compound	space group	theory	remark	energy of mixing from MgO and CuO in the Fm-3m structure [meV/atom]
Cu3MgO4	Pm-3m	r2SCAN	doubtful: the cell and its end members may not have kept one structure	-20.74
CuMg3O4	Pm-3m	WC	doubtful: it includes the strain energy of another functional's geometry	-23.65